We ran hybrid DFT (HSE06) on Nb at the Ti position (site 4 of 8) in Al2C3N3Ti8 (P3m1, no. 156) (x_Nb = 12.5%) and found that its N(E) within ~0.4 eV of EF is 0.272 states/eV per atom. When a (100)-oriented CMn2Sc2Si2 surface (I4/mmm, no. 139) (5.7 Å thick film) is calculated with DFT (PBEsol), the N(E) within ~0.2 eV of EF is 0.773 states/eV per atom, the near-EF spin polarization is -20.46 % and the maximum site-projected spin moment is 1.958 μ_B. When a (100)-oriented Mo6NbTaTi surface (Fmm2, no. 42) (9.1 Å thick film) is calculated with DFT (PBEsol), the calculated band-gap energy is 0.0 eV. We ran DFT (PBEsol) on Tl at the Hg position in ordered Cd0.75Hg0.25Se (Pmn21, no. 31) (1/4 substitution) and found that its calculated energy gap between occupied and unoccupied states is 0.000 eV. We ran PET-OMAD-S (machine-learned potential) on Hf2N4NbZr (I-4m2, no. 119) and found that its volume is 11 Å³ per atom. When a (100)-oriented Ag5Au3 surface (I-4m2, no. 119) (4.1 Å thick film) is calculated with EAM (force field), the surface formation energy is 1.0 J/m². When a freestanding sheet of MoSe4Ti (C2/m, no. 12) (2L) is calculated with rev-vdW-DF2, the vacuum work function is 5.8 eV. We ran TASK on the (100) surface of MgAgCu (P4/nmm) (7.6 Å film) and found that its N(E) within ~0.2 eV of EF is 0.291 states/eV per atom. When SeTe2Zn3 (P63mc, no. 186) is calculated with Stillinger-Weber (force field), the volume is 26 Å³ per atom. We ran r²SCAN+D3(BJ) on a neutral Se vacancy defect (site 4 of 4) in ordered Hf0.75Zr0.25S0.5Se1.5 (P1, no. 1) (36-atom supercell, referenced to the pure elements) and found that its ΔEf is 3.5 eV. When a neutral La vacancy in MgLaSn (I4/mmm) (30-atom cell) is calculated with DFT-LDA (remark: doubtful: the average over energy may be far from the value at the Fermi level itself, and can even change the other way), the N(E) within ~0.4 eV of EF is 0.555 states/eV per atom. We ran DFT (PBEsol) on a (110)-oriented half-Heusler GaLiSi surface (10.3 Å thick film) and found that its surface formation energy is 1.1 J/m². We ran DFT (r2SCAN) on a (10-11)-oriented hcp elemental ruthenium surface (10.2 Å thick film) and found that its surface formation energy is 3.2 J/m². We ran HSEsol on the (010) surface of Cu2ZnSiSSe3 (Cm) (7.7 Å film) and found that its calculated band-gap energy is 2.3 eV. When Ge substituting for In in BaCu3InS4 (Ama2) (1 in 4) is calculated with DFT (r2SCAN), the ΔE_sub is 1.8 eV. We ran MACE-MPA-0 (machine-learned potential) on a neutral Se vacancy defect (site 6 of 7) in ordered TiPtSe3.5Te0.5 (Pm, no. 6) (24-atom supercell, referenced to the pure elements) (remark: doubtful: it includes the strain energy of another functional's geometry) and found that its ΔEf is 1.6 eV. When Se at the Cl position (4-fold site) in ordered Rb0.5Li0.5Cl (Cmcm, no. 63) (1/24 substitution) is calculated with TM (remark: doubtful: it includes the strain energy of another functional's geometry), the ΔE_sub is 3.2 eV. When As at the C position (next to 6 Sc) in CScSeY (P-3m1, no. 164) (1/8 substitution) is calculated with DFT (r2SCAN), the lattice parameter a is 3.693 Å, the cell length c is 12.81 Å, the mean dopant-site bond length (CN = 6) is 2.626 Å and the relative change in volume per atom is 2.961 %. When the (11-20) surface of Ti4AuC2Sb (P-6m2) (4.7 Å film) is calculated with DFT (r2SCAN), the average nearest-neighbor distance ⟨dNN⟩ is 2.231 Å, the slab thickness between the outermost nuclei is 4.057 Å and the shortest nearest-neighbor distance is 1.993 Å. When the (100) surface of MgAu8Ga2 (C2/m) (14.2 Å film) is calculated with DFT (PBEsol), the average nearest-neighbor distance ⟨dNN⟩ is 2.685 Å, the slab thickness between the outermost nuclei is 12.67 Å and the shortest nearest-neighbor distance is 2.561 Å. We ran DFT (r2SCAN) on a (311)-oriented Ag3Pt surface (Pm-3m, no. 221) (3.6 Å thick film) and found that its vacuum work function is 4.4 eV. When a (001)-oriented CuPtSb surface (Cmce, no. 64) (6.4 Å thick film) is calculated with HISS, the calculated band-gap energy is 0.0 eV. When a (10-10)-oriented BiCu2Sn surface (P-3m1, no. 164) (11.0 Å thick film) is calculated with DFT (r2SCAN), the surface formation energy is 0.6 J/m². We ran PET-MAD-S 1.6 (machine-learned potential) on Ag4AuCuN2Te8 (P-4, no. 81) and found that its frequency of the highest optical mode at Γ in the computed cell is 410.6 cm-1.